r²SCAN run on Al2Ca4MgO14Si3 (P1, no. 1) (remark: signs depend on the cell's orientation) finished: piezoelectric coefficient e21 = 0.18 C/m², piezoelectric coefficient e22 = -0.09 C/m², piezoelectric coefficient e23 = 0.01 C/m², piezoelectric coefficient e24 = -0.07 C/m², piezoelectric coefficient e25 = 0.08 C/m², piezoelectric coefficient e26 = 0.22 C/m²
HSE06+SOC run on Ag2GaInSe2Te2 (C2, no. 5), conduction electrons finished: peak relaxation-time-normalized power factor at 300 K = 1.2 ×10¹⁰ W/(m K² s), peak relaxation-time-normalized power factor at 600 K = 3.3 ×10¹⁰ W/(m K² s), peak relaxation-time-normalized power factor at 900 K = 6.0 ×10¹⁰ W/(m K² s)